DFT results

[PBEsol on rescaled r²SCAN geometries] RuAl (Pm3̄m), freestanding 1.9 nm (110) film, 9 atomic planes, ordered array of 7.9 N adatoms per nm² on the upper surface (remark: not checked against measurements): E_ads per N atom (vs. ½ N₂, negative = exothermic, ZPE excluded) = -0.32 eV
[PBEsol on rescaled r²SCAN geometries] Al₃Sc (Pm3̄m), freestanding 0.71 nm (111) film, 3 atomic planes, ordered array of 3.5 N adatoms per nm² on the upper surface (remark: not checked against measurements): E_ads per N atom (vs. ½ N₂, negative = exothermic, ZPE excluded) = -1.30 eV